Computed values

crystal; symmetry; case; theory; remark; result
tetragonal NbVO5 (niobium vanadium oxide); #85; temperature: 300; Boltzmann equation in r2SCAN+U; -; "mean lattice thermal conductivity at 300 K by the Boltzmann equation in r2SCAN+U 4.67 W/(m K); lattice thermal conductivity in r2SCAN+U at 300 K in the worst direction 3.07 W/(m K); ratio of the lattice thermal conductivity in r2SCAN+U at 300 K in the best direction to that in the worst 1.8; mean width of the phonons, as a share of their frequency, in r2SCAN+U at 300 K 2.6 %; share of the lattice thermal conductivity that is tunnelling between modes at 300 K by the Boltzmann equation in r2SCAN+U 8.38 %"
trigonal LaTiSbO6; #149; temperature: 300; Boltzmann equation in r2SCAN+U; -; "mean lattice thermal conductivity at 300 K by the Boltzmann equation in r2SCAN+U 5.15 W/(m K); lattice thermal conductivity in its worst direction at 300 K by the Boltzmann equation in r2SCAN+U 4.48 W/(m K); ratio of the best direction's lattice thermal conductivity to the worst's at 300 K by the Boltzmann equation in r2SCAN+U 1.22; mean width of the phonons, as a share of their frequency, at 300 K by the Boltzmann equation in r2SCAN+U 1.90 %; share of the lattice thermal conductivity that is tunnelling between modes at 300 K by the Boltzmann equation in r2SCAN+U 4.60 %"
rhombohedral Cu3AuO2 (copper gold oxide); #166; temperature: 300; Boltzmann equation in r2SCAN+U; -; "mean lattice thermal conductivity at 300 K by the Boltzmann equation in r2SCAN+U 2.67 W/(m K); lattice thermal conductivity in its worst direction at 300 K by the Boltzmann equation in r2SCAN+U 2.02 W/(m K); ratio of the best direction's lattice thermal conductivity to the worst's at 300 K by the Boltzmann equation in r2SCAN+U 1.48; mean width of the phonons, as a share of their frequency, at 300 K by the Boltzmann equation in r2SCAN+U 4.25 %; share of the lattice thermal conductivity that is tunnelling between modes at 300 K by the Boltzmann equation in r2SCAN+U 7.38 %"
CsHf2V3O12; R-3c; temperature: 300; Boltzmann equation in r2SCAN+U; -; "mean lattice thermal conductivity at 300 K by the Boltzmann equation in r2SCAN+U 0.98 W/(m K); lattice thermal conductivity in its worst direction at 300 K by the Boltzmann equation in r2SCAN+U 0.96 W/(m K); ratio of the best direction's lattice thermal conductivity to the worst's at 300 K by the Boltzmann equation in r2SCAN+U 1.07; mean width of the phonons, as a share of their frequency, in r2SCAN+U at 300 K 6.5 %; share of the lattice thermal conductivity that is tunnelling between modes in r2SCAN+U at 300 K 53 %"
orthorhombic CsCuO (cesium copper oxide); #63; temperature: 300; Boltzmann equation in r2SCAN+U; -; "mean lattice thermal conductivity at 300 K by the Boltzmann equation in r2SCAN+U 1.38 W/(m K); lattice thermal conductivity in its worst direction at 300 K by the Boltzmann equation in r2SCAN+U 0.77 W/(m K); ratio of the best direction's lattice thermal conductivity to the worst's at 300 K by the Boltzmann equation in r2SCAN+U 2.92; mean width of the phonons, as a share of their frequency, at 300 K by the Boltzmann equation in r2SCAN+U 5.62 %; share of the lattice thermal conductivity that is tunnelling between modes at 300 K by the Boltzmann equation in r2SCAN+U 8.06 %"
rhombohedral CsRbTi4V6O24; #148; temperature: 300; Boltzmann equation in r2SCAN+U; -; "mean lattice thermal conductivity at 300 K by the Boltzmann equation in r2SCAN+U 1.43 W/(m K); lattice thermal conductivity in its worst direction at 300 K by the Boltzmann equation in r2SCAN+U 1.41 W/(m K); ratio of the best direction's lattice thermal conductivity to the worst's at 300 K by the Boltzmann equation in r2SCAN+U 1.06; mean width of the phonons, as a share of their frequency, in r2SCAN+U at 300 K 5.4 %; share of the lattice thermal conductivity that is tunnelling between modes in r2SCAN+U at 300 K 60 %"
IrVO4; C2/m; temperature: 300, grain: 50; Boltzmann equation in r2SCAN+U; -; "mean lattice thermal conductivity at 300 K by the Boltzmann equation in r2SCAN+U 12.82 W/(m K); lattice thermal conductivity in its worst direction at 300 K by the Boltzmann equation in r2SCAN+U 10.32 W/(m K); ratio of the best direction's lattice thermal conductivity to the worst's at 300 K by the Boltzmann equation in r2SCAN+U 1.57; mean width of the phonons, as a share of their frequency, at 300 K by the Boltzmann equation in r2SCAN+U 0.95 %; share of the lattice thermal conductivity that is tunnelling between modes at 300 K by the Boltzmann equation in r2SCAN+U 2.04 %; mean lattice thermal conductivity in r2SCAN+U at 300 K in grains of 50 nm 4.7 W/(m K)"
cubic ZnNi3O4 (zinc nickel oxide); #221; temperature: 300; Boltzmann equation in r2SCAN+U; without scattering by spins; "mean lattice thermal conductivity at 300 K by the Boltzmann equation in r2SCAN+U 28.82 W/(m K); lattice thermal conductivity in r2SCAN+U at 300 K in the worst direction 28.8 W/(m K); ratio of the best direction's lattice thermal conductivity to the worst's at 300 K by the Boltzmann equation in r2SCAN+U 1.00"
monoclinic tungsten(VI) oxide; #14; temperature: 300; Boltzmann equation in r2SCAN+U; -; "mean lattice thermal conductivity at 300 K by the Boltzmann equation in r2SCAN+U 8.57 W/(m K); lattice thermal conductivity in its worst direction at 300 K by the Boltzmann equation in r2SCAN+U 6.02 W/(m K); ratio of the best direction's lattice thermal conductivity to the worst's at 300 K by the Boltzmann equation in r2SCAN+U 1.84; mean width of the phonons, as a share of their frequency, at 300 K by the Boltzmann equation in r2SCAN+U 1.80 %; share of the lattice thermal conductivity that is tunnelling between modes at 300 K by the Boltzmann equation in r2SCAN+U 6.17 %"
hexagonal CuRhO2 (copper rhodium oxide); #194; temperature: 300, grain: 50; Boltzmann equation in r2SCAN+U; -; "mean lattice thermal conductivity at 300 K by the Boltzmann equation in r2SCAN+U 74.02 W/(m K); lattice thermal conductivity in its worst direction at 300 K by the Boltzmann equation in r2SCAN+U 71.13 W/(m K); ratio of the best direction's lattice thermal conductivity to the worst's at 300 K by the Boltzmann equation in r2SCAN+U 1.06; mean width of the phonons, as a share of their frequency, at 300 K by the Boltzmann equation in r2SCAN+U 0.70 %; share of the lattice thermal conductivity that is tunnelling between modes at 300 K by the Boltzmann equation in r2SCAN+U 0.16 %; mean lattice thermal conductivity in r2SCAN+U at 300 K in grains of 50 nm 24.1 W/(m K)"
Cu3WO6; Pa-3; temperature: 300; Boltzmann equation in r2SCAN+U; without scattering by spins; "mean lattice thermal conductivity at 300 K by the Boltzmann equation in r2SCAN+U 1.56 W/(m K); lattice thermal conductivity in its worst direction at 300 K by the Boltzmann equation in r2SCAN+U 1.56 W/(m K); ratio of the best direction's lattice thermal conductivity to the worst's at 300 K by the Boltzmann equation in r2SCAN+U 1.00"
CdNiPtO4; P4122; temperature: 300, grain: 50; Boltzmann equation in r2SCAN+U; without scattering by spins; "mean lattice thermal conductivity at 300 K by the Boltzmann equation in r2SCAN+U 13.92 W/(m K); lattice thermal conductivity in its worst direction at 300 K by the Boltzmann equation in r2SCAN+U 13.11 W/(m K); ratio of the best direction's lattice thermal conductivity to the worst's at 300 K by the Boltzmann equation in r2SCAN+U 1.19; mean lattice thermal conductivity in r2SCAN+U at 300 K in grains of 50 nm 4.5 W/(m K)"